At the DFT-r2SCAN level, Li4GaBr5 [I4/m] (remark: without LO-TO splitting) shows a highest-frequency Γ mode without LO–TO splitting of 280 cm-1.
At the rVV10 level, ordered ZrS₀.₂₅Te₁.₇₅ [P3m1, no. 156] (remark: without LO-TO splitting) shows a highest-frequency Γ mode without LO–TO splitting of 271 cm-1.